DFT results

Rh₅In₇ [I4mm] | DFT-r2SCAN | colour CIELAB (L*): 80 | colour CIELAB (a*): -1 | colour CIELAB (b*): 9 | colour CIELAB (C*): 9
Ta2IrS6 [C2/m] | r²SCAN+rVV10 | colour CIELAB (L*): 62 | colour CIELAB (a*): 1 | colour CIELAB (b*): -7 | colour CIELAB (C*): 7
Ni7Rh [Fm-3m] | DFT-r2SCAN | colour CIELAB (L*): 87 | colour CIELAB (a*): -1 | colour CIELAB (b*): -2 | colour CIELAB (C*): 2
W₂Be₁₇ [R3̄m] | DFT-r2SCAN | colour CIELAB (L*): 74 | colour CIELAB (a*): 2 | colour CIELAB (b*): 3 | colour CIELAB (C*): 3
HfZr [Pmma] | DFT-r2SCAN | colour CIELAB (L*): 82 | colour CIELAB (a*): -3 | colour CIELAB (b*): 1 | colour CIELAB (C*): 3
TiCuP₂ [P4/nmm] | DFT-r2SCAN | colour CIELAB (L*): 79 | colour CIELAB (a*): -1 | colour CIELAB (b*): 5 | colour CIELAB (C*): 5
V₂MoAl [P4/mmm] | DFT-r2SCAN | colour CIELAB (L*): 82 | colour CIELAB (a*): 2 | colour CIELAB (b*): 5 | colour CIELAB (C*): 5
Sr2PtSbN [P4/mmm] | r²SCAN+rVV10 | colour CIELAB (L*): 75 | colour CIELAB (a*): -4 | colour CIELAB (b*): 2 | colour CIELAB (C*): 4
Fe₃Ni₅ [Cmmm] | DFT-r2SCAN | colour CIELAB (L*): 84 | colour CIELAB (a*): -1 | colour CIELAB (b*): 2 | colour CIELAB (C*): 2
Mg₉Si₅ [R3̄c] | DFT-r2SCAN | colour CIELAB (L*): 83 | colour CIELAB (a*): 0.00 | colour CIELAB (b*): -4 | colour CIELAB (C*): 4
SrNb₃Se₆ [P6₃/mcm] | r²SCAN+rVV10 | colour CIELAB (L*): 68 | colour CIELAB (a*): -3 | colour CIELAB (b*): 1 | colour CIELAB (C*): 3
SrPd2Sb2 [P4/nmm] | DFT-r2SCAN | colour CIELAB (L*): 76 | colour CIELAB (a*): 3 | colour CIELAB (b*): 36 | colour CIELAB (C*): 36